Na2Nb2(P2O7)3 in P63/m, (0001) face, outermost layer a half-occupied layer of Na, subsurface Nb, from the bulk band edges
functional: HSE06
ionisation energy: 7.9 eV

Mg5Rh4Au in P4/mmm, (001) face, outermost layer a half-occupied layer of Au, subsurface Mg
functional: r²SCAN
vacuum work function: 4.2 eV

BaMgInAl2 in Imm2, (001) face, outermost layer In, subsurface MgAl and, on the other side, outermost layer Ba, subsurface Al
functional: r²SCAN
average surface energy: 0.94 J/m2
average isotropic surface stress (positive = tensile): 0.5 N/m

MgO in Fm-3m, Li on Mg's site next to N on O's site
functional: HSE06
E_bind (positive means attraction) for (Li_Mg-N_O)^3+ formed from Li_Mg^0 + N_O^3+: 3.58 eV
E_bind (positive means attraction) for (Li_Mg-N_O)^0 formed from Li_Mg^- + N_O^+: 0.79 eV
E_bind (positive means attraction) for (Li_Mg-N_O)^- formed from Li_Mg^- + N_O^0: 0.15 eV
E_bind (positive means attraction) for (Li_Mg-N_O)^2- formed from Li_Mg^- + N_O^-: -0.78 eV

hP16-WB3 in P63/mmc, (10-10) face, outermost layer WB4, subsurface W2B4
functional: r²SCAN
surface energy γ: 3.6 J/m2

SrCF in C2/m, Cl atom occupying a F lattice site, in the growth that favours it most
functional: r2SCAN with HSE06 band edges
energy of defect formation with the Fermi level at the gap centre: 1.12 eV

CsCl-type HfRu, (111) face, outermost layer Ru, subsurface Hf
functional: r²SCAN
vacuum work function: 4.1 eV

LaRhS3 in Pnma, (100) face, outermost layer a half-occupied layer of S, subsurface La, from the bulk band edges
functional: HSE06
CBM depth below vacuum: 4.4 eV

Cu6SnWSe8 in F-43m, N atom occupying a Se lattice site, site 16e at 0.88 0.88 0.88
functional: r2SCAN with HSE06 band edges
acceptor ionization energy (0/−): 0.14 eV
(0/−) thermodynamic transition level below the conduction band edge: 0.91 eV

MgHf2O5 in Cmcm, O-site vacancy, site 8f at 0 0.05 0.11
functional: r2SCAN with HSE06 band edges
remark: further charges may be stable
zero-phonon energy for hole capture at a centre of charge +1: 3.57 eV
reorganization energy for hole capture by the q = +1 defect: 1.37 eV
avg. phonon energy (h⁺ capture at q = +1): 48 meV
lower-bound Huang-Rhys factor for capture of a hole by the defect with charge +1: 28.4
classical activation energy for non-radiative capture of a hole by the defect with charge +1: 0.88 eV
PL band maximum ħω_max for radiative capture of a VBM hole in charge state +1: 2.19 eV

hafnon (HfSiO4), P-P pair (P_Si–P_Si)
functional: PBE0
remark: some electrons of P_Si–P_Si(-6) may be the host's own; P_Si–P_Si(-6) may not be converged; the host may rearrange around P_Si–P_Si(-6); some electrons of P_Si(-3) may be the host's own
E_bind (positive means attraction) for (P_Si-P_Si)^6- formed from P_Si^3- + P_Si^3-: -0.91 eV

Ti5Si3 in I4/mcm, (001) face, outermost layer a half-occupied layer of Si, subsurface 2 Ti
functional: r²SCAN
surface energy γ: 2.1 J/m2